Simulation summary

Task: estimate the r²SCAN+rVV10 result for monoclinic beryllium metaphosphate [No. 9].
Answer: energy above the convex hull of competing phases 36 meV per atom

Q: What does r²SCAN+rVV10 give for monoclinic LiSbSi2O6 [No. 15]?
A: The energy above the convex hull of competing phases is 21 meV per atom.

Task: estimate the DFT (r2SCAN) result for tetragonal Hg9Ag2Sb4I8 [No. 81].
Answer: energy above the convex hull of competing phases 33 meV per atom

Q: What does DFT (r2SCAN) give for trigonal CaNaSbF6 [No. 143]?
A: The energy above the convex hull of competing phases is 40 meV per atom.

Q: What does DFT (r2SCAN) give for tetragonal SnZnCs2Se4 [No. 121]?
A: The energy above the convex hull of competing phases is 45 meV per atom.

Q: What does r²SCAN+rVV10 give for hexagonal GaNi [No. 191]?
A: The energy above the convex hull of competing phases is 11 meV per atom and the density of states at the Fermi level is 0.36 per eV per atom.

Q: What does r²SCAN+rVV10 give for orthorhombic LuS3 [No. 63]?
A: The energy above the convex hull of competing phases is 152 meV per atom.

Q: What does r²SCAN+rVV10 give for Cs3Sb2I6Cl3 [P3m1]?
A: The energy above the convex hull of competing phases is 27 meV per atom.

Task: estimate the DFT (r2SCAN) result for trigonal Sn2Zn19PbS19 [No. 156].
Answer: energy above the convex hull of competing phases 34 meV per atom and E_coh per atom 3.15 eV atom⁻¹

Task: estimate the DFT (r2SCAN) result for hexagonal TiMgB4 [No. 191].
Answer: energy above the convex hull of competing phases 24 meV per atom and density of states at the Fermi level 0.13 per eV per atom

Q: What does r²SCAN+rVV10 give for cubic CuLa3Cl3 [No. 221]?
A: The energy above the convex hull of competing phases is 37 meV per atom and the density of states at the Fermi level is 0.90 per eV per atom.

Q: What does DFT (r2SCAN) give for MgZnSi2O6 [C2/c]?
A: The energy above the convex hull of competing phases is 34 meV per atom.

Task: estimate the DFT (r2SCAN) result for tetragonal BiCdHf [No. 129].
Answer: energy above the convex hull of competing phases -6 meV per atom and density of states at the Fermi level 0.40 per eV per atom

Q: What does DFT (r2SCAN) give for monoclinic RbAsH2 [No. 7]?
A: The energy above the convex hull of competing phases is 6 meV per atom.

Task: estimate the DFT (r2SCAN) result for tetragonal GaPt2Li [No. 139].
Answer: energy above the convex hull of competing phases -101 meV per atom and density of states at the Fermi level 0.20 per eV per atom

Q: What does r²SCAN+rVV10 give for cubic InCsF3 [No. 225]?
A: The energy above the convex hull of competing phases is 51 meV per atom.